| Formula | Symmetry | Case | Theory | Remark | Result | experiment |
|---|---|---|---|---|---|---|
| RbMgAgTe₂ | - | thin film exposing the (100) face, film thickness ~9 Å | HSE06 hybrid DFT | - | IP 4.67 eV | - |
| Hf5Rh4Zn | P4/mmm | - | PBEsol+DMFT | - | maximum long-time d-shell magnetic moment in the paramagnetic phase 0.080 μB; largest instantaneous d-shell moment m_inst 1.231 μB; quasi-particle mass in units of the bare band mass 1.056 | - |
| Bi2AsS | R-3m | - | DFT-LDA | without LO-TO splitting | highest-frequency Γ mode without LO–TO splitting 177 cm⁻¹ | - |
| ZrV₄W | F-43m | neutral Zr-on-W antisite, 24-atom supercell | TASK | - | N(E) within ~0.4 eV of EF 1.265 states/eV per atom | - |
| 2H-niobium disulfide | - | substitutional Ni impurity at the Nb site, 1 of 8 replaced | GFN1-xTB (tight binding) | doubtful: it relaxed to a cell whose proportions differ from the given one's by over 8% | N(E) within ~0.4 eV of EF 0.808 states/eV per atom | - |
| CrHfCN | P3m1 | neutral vacancy on the Hf sublattice (next to 3 C and 3 N), 48-atom host supercell, chemical potentials taken from the elemental phases | SevenNet-0 (machine-learned potential) | - | E_form 4.50 eV | - |
| NiAs-type barium oxide | - | substitutional Br impurity at the O site, 4.17% Br doping | HSE06 hybrid DFT | - | calculated largest Eg near the Fermi energy 3.788 eV; calculated energy gap between occupied and unoccupied states 0.000 eV | undoped BaO (rocksalt, Fm-3m): band gap = 4.0 eV |
| Sc2TeSe | P-6m2 | neutral He interstitial, 36-atom cell | MS0 | - | N(E) within ~0.4 eV of EF 0.634 states/eV per atom | - |